Compound & Space group & Case & Theory & Calculated largest E$_g$ near the Fermi energy [eV] & Calculated E$_{gap}$ (HOMO-LUMO) [eV] & experimental value \\
\hline
strontium dialuminate (SrAl$_4$O$_7$) & C2/c, monoclinic & - & TASK & 6.435 & 6.435 & SrAl4O7 (C2/c): optical gap 5.11 eV (powder, doped with 15% Dy3+, combustion synthesis, UV absorption) \\
CdZn2Te3 & Cm & B substituting for Zn, 1 in 10 & r2SCAN+rVV10 & 1.281 & 0.000 & - \\
LiLuNiSn & F-43m & - & HSE06 & 0.530 & 0.530 & - \\
InGa$_3$Al$_2$N$_6$ & Pmm2, orthorhombic & - & PBEsol0 & 3.473 & 3.473 & - \\